DFT results

At the r2SCAN meta-GGA level, Se-substituted SnO₂ (P42/mnm, Sn-site dopant fraction x = 4.17%, N_Se = 1.1×10²¹ cm⁻³) (periodic array of neutral dopants, at the undoped r2SCAN lattice, site symmetry mmm) (remark: not checked against measurements) shows a ⟨d_NN⟩ around Se of 2.041 angstrom, a shortest bond length around Se of 2.034 angstrom, a length of the longest bond between selenium and its nearest neighbours of 2.044 angstrom, a displacement Δr of Se relative to the host lattice site of 0.00 angstrom and an average bond length of the replaced host atom before doping of 2.064 angstrom.